[PBEsol] α-cristobalite SiO2(101) with 2.4 OSiMe3 and 2.4 OH per nm², band of the antisymmetric C-H stretch of CH3 bonded to Si (4 modes per cell) at the reacting site before the step O-H* + SiMe3(NMe2) → O-SiMe3* + HNMe2, 1.6 nm² cell (remark: not checked against measurements; one of several forms of this termination): infrared intensity per cell for polarization perpendicular to the surface = 3.6 km/mol